DFT results

1. NiPdSi (space group No. 157), Ge-for-Si substitution (Ge(Si)) (next to 6 Ni and 3 Pd), sublattice concentration 1/9: r2SCAN meta-GGA DOS within ~0.4 eV of EF 0.268 states/eV per atom